Computed values

formula	symmetry	method	remark	energy of formation [eV per atom]
V$_{3}$W$_{2}$Al	P4/mmm, tetragonal	PET-OMat-S (machine-learned potential)	-	-0.12
HfTa$_{3}$Nb$_{3}$C$_{7}$	R3m, rhombohedral	GAM	doubtful: it includes the strain energy of another functional's geometry	-0.08
Nb$_{2}$Ti$_{4}$Ta$_{3}$	P$\bar{3}$m1, trigonal	SevenNet-l3i5 (machine-learned potential)	-	0.04
TaB$_{3}$	R$\bar{3}$m, rhombohedral	HSE06	doubtful: it includes the strain energy of another functional's geometry	-0.54